| formula | space group | method | cell volume per atom [A^3/atom] |
|---|---|---|---|
| γ-Ge3N4 | - | rev-vdW-DF2 | 10.3 |
| TiNb2Sb | Ama2 | r2SCAN | 18.1 |